First-principles data

sapphire (Al2O3), Ag interstitial defect (Ag(i)), total magnetic moment 1 μB for q = +2 and 0 μB for q = +1
functional: r2SCAN + one-dimensional multiphonon theory with HSE06 coupling
remark: the same atoms are lower as another defect; from an extrapolated curve; other routes probably dominate; depends on where the coupling is taken; such values missed their lab check badly, and real capture can be far faster
hole capture cross section by direct multiphonon emission at 300 K for the defect in charge state +1: 1.5e-21 cm²

wurtzite GaN in P63mc, Mn on Ga's site next to interstitial H, net spin 4 μB at charge +1 and 5 μB at charge 0
functional: HISS + one-dimensional multiphonon theory with HSE06 coupling
remark: from an extrapolated curve; such values missed their lab check badly, and real capture can be far faster
hole capture cross section by direct multiphonon emission at 300 K for the defect in charge state 0: 6e-15 cm²

2H-AlN, Cr-on-Al substitution (CrAl), total magnetic moment 3 μB for q = 0 and 4 μB for q = -1
functional: HSE06 + one-dimensional multiphonon theory
remark: such values missed their lab check badly, and real capture can be far faster
σ_n (direct multiphonon, 300 K, q = 0): 3.7e-20 cm²
σ_n (direct multiphonon, 150 K, q = 0): 3.7e-20 cm²
σ_n (direct multiphonon, 450 K, q = 0): 5.7e-20 cm²
direct multiphonon electron capture coefficient at 300 K for the defect in charge state 0: 7.9e-13 cm³/s
apparent activation energy for thermally activated electron capture, from σ_n(T) near 300 K, capture at charge 0: 0.02 eV

α-quartz SiO2 in P3_221, C–H complex (C(Si)–H(i)), spin state with total moment 0 μB for defect charge +1 and 1 μB for defect charge 0, metastable form of the defect at charge +1
functional: HISS + one-dimensional multiphonon theory with HSE06 coupling
remark: it has rearranged away from the named sites; one charge is never the lowest (negative U); one vibration describes it poorly; such values missed their lab check badly, and real capture can be far faster
hole capture cross section by direct multiphonon emission at 300 K for the defect in charge state 0: 3.9e-24 cm²